Crystal, Symmetry, Functional, Formation energy [eV per atom]
SnCaSr2Te2Se2, "P2/m, No. 10", PET-MAD-S 1.6 (machine-learned potential), -1.66
TiYB4, "P6/mmm, No. 191", HSE, -0.86